| Compound | Space group | Method | Result |
|---|---|---|---|
| GeZnZr | P4/nmm, tetragonal | r2SCAN | E_form -0.55 eV per atom |
| GeNi₄Si | Pnma, orthorhombic | r2SCAN | optical absorption per unit volume of a small spherical particle in water between 400 and 700 nm 16 μm²/μm³; optical absorption per unit volume of a small spherical particle in water between 700 and 1350 nm 4.0 μm²/μm³ |
| ScPt2In7 | I4/mmm | r2SCAN | 3d-projected electron count per Sc site in the occupied bands 2.0; mean energy of the filled scandium 3d states measured from the Fermi level -1.77 eV; 5d-projected electron count per Pt site in the occupied bands 9.0; mean energy of the filled platinum 5d states measured from the Fermi level -3.66 eV; 5s-projected electron count per In site in the occupied bands 1.1; mean energy of the filled indium 5s states measured from the Fermi level -5.95 eV |
| At₄CdHg | P4̄m2, tetragonal | r²SCAN shifted to the HSE06 gap+SOC | refractive index n (λ → ∞) 2.73; electronic part of the relative permittivity (εel) 7.48; n at 589 nm 3.01; long-wavelength Δn 0.023; birefringence at 589 nm 0.064; threshold energy for direct absorption of 1 per micrometer 0.81 eV |
| TaVW₆ | P4/mmm, tetragonal | r2SCAN | E_form -0.08 eV per atom |
| Ag₂Pd₃Se₆ | C2/m, monoclinic | r2SCAN | product of resistivity and electron mean free path along the least favourable axis 26.6 ×10⁻¹⁶ Ω m² |
| Y6MnTe2 | P-62m | r²SCAN+rVV10 | incompressibility 57 GPa |
| Dy₆FeSb₂ | P6̄2m, hexagonal | r²SCAN+rVV10 | optical absorption per unit volume of a small spherical particle in water between 400 and 700 nm 17 μm²/μm³; optical absorption per unit volume of a small spherical particle in water between 700 and 1350 nm 6.9 μm²/μm³ |